Simulation summary

Crystal  Space group  System  Theory  Remark  Result
hydroxylated monoclinic HfO2(-111), with 2.3 terminal OH and 2.3 bridging OH per nm²  -  surface Hf atom (bonded to 6 O, and to N of the adsorbate; 1.6 Å below the adsorbate-free surface's top heavy atom) beside intact adsorbed pyridine, coverage 0.76 per nm²  PBEsol ΔSCF on r2SCAN+rVV10 geometries  its lab check passed, but had no case like this; its calibration, in a metal, may not carry over; less sure for a transition metal in a compound  Hf 4f7/2 BE (vs. E$_{vac}$ of the adsorbate-free surface, one-point calibration to experiment) 21.16 eV
4H-carborundum  -  interstitial silicon ($\mathrm{Si_{i}}$), 4H polytype, charge +2, atom: Si with 4 C at 1.82 to 2.00 Å and 1 Si at 2.36 Å, bonded to the defect's own Si  HSE06 ΔSCF on r2SCAN geometries  such values missed their lab check; the frozen core may make Si's shifts 10 to 20% too large  silicon 2p core-electron binding energy minus its value at the same site in the defect-free lattice 1.55 eV; Si 2p core-level shift with respect to the site-averaged pristine bulk value 1.53 eV
hexagonal rhenium (Re)  No. 194  glide on (10$\bar{1}$1) with slip vector 1/3[$\bar{1}$2$\bar{1}$0]  DFT-r2SCAN  not checked against measurements  unstable stacking fault energy γ$_{usf}$ with relaxation only normal to the slip plane 1760 mJ/m²; u$_{max}$/u$_{slip}$ on the γ-line, with relaxation only perpendicular to the slip plane 0.5; maximum restoring stress, relaxation along the plane normal only 20.48 GPa
1H-MoSe$_2$ monolayer, free-standing, with one top-side Se point vacancy and one Ta atom  -  -  RPBE on r2SCAN+rVV10 geometries  the same calculation in r2SCAN+rVV10 missed its lab check  −ΔE$_{ads}$ at the most stable site, relative to the free atom 5.37 eV; energy at the global minimum site vs. adatom on the pristine sheet -3.67 eV
cubic In$_2$IrLi  No. 225  r2SCAN-optimized geometry  HSE06 + Boltzmann transport with a constant mean free path  the same calculation in r2SCAN missed its lab check  normal Hall coefficient at 295 K (low field, negative for n-type conduction) 0.743 ×10⁻¹⁰ m³/C
NiSi2  -  (221) surface, fluorite structure, unreconstructed, terrace ending in a whole Si-Ni-Si layer, vicinal to (111), third lowest-energy edge termination in PBEsol at midway chemical potentials, whose least coordinated atom is Si with 4 neighbours, with 1 more Si atom per period than the crystal and its terraces would have  r2SCAN+rVV10 on rescaled PBEsol geometries  not checked against measurements  workfunction 5.0 eV
t-phase HfO$_2$ (P42/nmc) doped with 3.12% Nb (cation-site basis) and 1.56% N (anion-site basis)  -  fully relaxed, single Hf$_{31}$NbO$_{63}$N SQS  DFT-PBEsol  not checked against measurements  orientationally averaged ε$_∞$ 5.28
reaction H$_2$O$_2$ + Si(OH)(SiH$_3$)$_3$ → H$_2$O + Si(OH)(SiH$_3$)$_2$(OSiH$_3$) in aqueous solution  -  non-ionized species at 1 mol·L⁻¹ in pure water, solvent not modeled explicitly  r2SCAN-D4/SMD//B3LYP-D4  checked against only a few measurements  change in Gibbs energy on reaction at 25 °C -503.6 kJ/mol
aqueous [Cu(CH5N)(H2O)5]²⁺  -  octahedral, doublet, ligand bound by 1 amine N; ligand, in any protonation state: methylamine  ωB97M-V/SMD//B3LYP-D4 with no outer waters  -  IAO charge on Cu 1.43 e; intrinsic atomic orbital charge on the methylamine ligand 0.20 e; mean net charge per inner-sphere water molecule in the intrinsic atomic orbital basis 0.07 e; most positive IAO partial charge among the hydrogen atoms 0.439 e; Cu spin population 0.76
zb-Al$_{0.75}$Sc$_{0.25}$N:In with In on 4.17% of cation sites  -  fully relaxed, single Al$_{34}$Sc$_{12}$In$_2$N$_{48}$ SQS  DFT-r2SCAN  not checked against measurements  a-axis lattice parameter 4.521 Å
(Ca, H) co-doped anatase TiO$_2$ (1 Ca_Ti + 2 H_i in 8 f.u.)  -  minimum-energy configuration among those examined, no residual stress, sp. gr. P1, anatase parent-cell axes (a ≤ b), monodomain at constant strain and 0 K  r2SCAN+rVV10 with PBEsol's Born charges and ε∞  this method missed its lab check; the cell is polar, so this may be a frozen ferroelectric's response  average static dielectric constant 33.4; a-axis static dielectric constant 35.5; total (electronic + ionic) dielectric constant along b 42.5; static relative permittivity along the c axis 22.2
alpha-quartz silicon(IV) oxide  No. 154  tin–carbon complex (SnSi–CO), charge -1, spin 1/2, about C1 symmetry, nucleus: O with 2 Si at 1.60 to 1.61 Å, 2.86 Å from the atom with the most spin  r2SCAN on HSE06 geometries  -  eQV_zz/h at the ¹⁷O nucleus -5.52 MHz; spin-up minus spin-down electron count in the atom's Voronoi cell 0.013 electrons
the gas-phase ion-pair formation e⁻ + TiCl2(OEt) → TiCl(OEt)⁺ + Cl⁻ + e⁻  -  -  r2SCAN-D4//ωB97X-D3(BJ)  not checked against measurements  thermodynamic energy threshold E$_{thr}$ at 0 K 8.26 eV
gaseous GaEt3  -  name: triethylgallium (TEGa)  ωB97M-V//ωB97X-D3(BJ)  -  vertical ionization energy 8.84 eV
wurtzite AlN  P63mc  B on Al's site next to O on N's site, in its lowest form at each charge  DFT-HSE06  not checked against measurements  (0/-1) charge transition level above the VBM at -1.5% hydrostatic volume change 5.111 eV; (0/-1) charge transition level above the VBM at +1.5% hydrostatic volume change 5.010 eV; thermodynamic transition level ε(0/-1) relative to the valence band maximum under -2% biaxial strain in the (001) plane 5.277 eV; thermodynamic transition level ε(0/-1) relative to the valence band maximum under +2% biaxial strain in the (001) plane 4.814 eV; thermodynamic transition level (0/-1) relative to the valence band maximum, uniaxial stress along [100] giving -1% strain, energetically preferred orientation 5.097 eV; thermodynamic transition level (0/-1) relative to the valence band maximum, uniaxial stress along [100] giving +1% strain, energetically preferred orientation 5.013 eV
polar Pca2₁ phase of Hf$_{0.5}$Zr$_{0.5}$O$_2$ with 6.25 cat.% La and compensating vacancies on 1.56% of O sites  -  (111)-oriented film at -1% biaxial strain, single Hf$_{15}$Zr$_{15}$La$_2$O$_{63}$ special quasirandom structure, lowest unconstrained polarization-switching path found for 32 formula units  DFT-r2SCAN  not checked against measurements  polarization switching barrier 41.8 meV per formula unit
bare W(110) slab  -  reaction [C2H3O2]* + Mo(CO)6 → [C2H3O2]Mo(CO)5* + CO at a full inhibitor layer of acetic acid (bound by AcOH → C2H3O2* + ½ H2; 7.4 per nm²), lateral cell area 1.48 nm², under 10 Pa of gas  transition-state theory on r2SCAN+rVV10  not checked against measurements; with estimated vibrations  k$_B$ T² d ln k/dT for the reaction from the adsorbed state at 250 °C 1.26 eV; log10 of the first-order pre-exponential factor for reaction of the adsorbed species in s⁻¹ at 250 °C 10.0; log10 of the rate constant from the adsorbed state in s⁻¹ at 250 °C -2.1; log10 of the rate constant of the reverse reaction in s⁻¹ at 250 °C 5.1; base-10 logarithm of the reactive sticking coefficient, 250 °C -15.9
Pca21-phase Hf$_{0.5}$Zr$_{0.5}$O$_2$ doped with 3.12% La and 3.12% Sc (cation-site basis) and containing 1.56% compensating O vacancies (O-site basis)  -  fully relaxed, one Hf$_{15}$Zr$_{15}$LaScO$_{63}$ SQS, uniform switching through the tetragonal P4_2/nmc structure  HSE06 on r2SCAN+rVV10 geometries  not checked against measurements; the tetragonal structure is distorted  polarization switching barrier 50.5 meV per formula unit
displacement of 4 H$_2$O from [Cu(H$_2$O)$_6$]²⁺(aq) by C$_7$H$_3$NO$_4$²⁻(aq) to form [Cu(C$_7$H$_3$NO$_4$)(H$_2$O)$_2$](aq)  -  ligand, in any protonation state: dipicolinate  r2SCAN-D4/SMD//B3LYP-D4 with no outer waters  the same calculation in ωB97M-V/SMD missed its lab check; the method's mean absolute error on like measurements is 8.8 log units  log₁₀ K$_{bind}$ (25 °C) 28.3
the aqueous conversion of [Ru(C6H12NO4)(H2O)2]²⁺ (octahedral, doublet, ligand bound by 2 alcohol OH, 1 amine N and 1 carboxyl O, protonated at coordinated alcohol O ×2) to [Ru(C6H12NO4)(H2O)3]²⁺ (octahedral, doublet, ligand bound by 1 alcohol OH, 1 amine N and 1 carboxyl O, protonated at alcohol O and coordinated alcohol O)  -  balanced by liquid water; ligand, in any protonation state: bicinate  ωB97M-V/SMD//B3LYP-D4 with no outer waters  not checked against measurements  Gibbs energy change under standard-state conditions at 25 °C 0.1 kJ/mol
rutile TiO2 with 1 Al for Ti and 1 F for O in 8 formula units  -  lowest arrangement found, stress-free, space group Cm, the ideal rutile cell's axes a ≤ b  DFT-PBEsol  not checked against measurements; undoped rutile TiO2 comes out much too soft; includes local shifts around the defects  avg. Ti polar shift ∥ a 0.015 Å; avg. Ti polar shift ∥ b 0.015 Å; average polar shift of Ti in the c direction 0.057 Å
monoclinic hafnium zirconate (HfZrO$_4$)  No. 4  tungsten atom occupying a zirconium lattice site (WZr), ordered alloy  DFT-HSE06  -  nearest-neighbour W–O distance, charge state +2 1.81 Å; off-centre displacement of the W atom at charge +2 0.04 Å; nearest-neighbour W–O distance, charge state +1 1.93 Å; off-centre displacement of the W atom at charge +1 0.04 Å; nearest-neighbour W–O distance, charge state 0 2.03 Å; off-centre displacement of the W atom at charge 0 0.06 Å
In-Ga-Zn oxide (amorphous, 2:2:1 metal atomic ratio)  -  Ga atom (bonded to 4 O; 2.77 Å from the defect) at interstitial H (charge -1; as a hydroxyl; nearest metals In at 2.5 Å, In at 2.7 Å, Ga at 2.8 Å, In at 2.8 Å and In at 2.9 Å)  DFT-r2SCAN  not checked against measurements; a learned potential made the glass; metals trap two of the electrons, and in HSE06 such forms are almost never as stable as charge +1; without the cell's charged background, about 0.2 eV higher per unit of positive charge; with the core hole its sign may differ  initial-state Ga 1s core-level binding energy shift relative to the Ga average in the defect-free film 0.10 eV; change in the atom's initial-state Ga 1s binding energy on introducing the defect 0.28 eV
aqueous [Ga(HO2)2(H2O)4]⁺  -  octahedral, singlet, ligand bound by 2 O, protonated at O ×2; ligand, in any protonation state: peroxide  B3LYP-D4/C-PCM with 12 explicit outer waters  -  avg. d(Ga–O_ligand) 1.937 Å; mean Ga–O(aqua) distance 2.040 Å; number of H-bonds donated to outer-shell waters 8; number of H-bonds accepted by the solute from the outer waters 3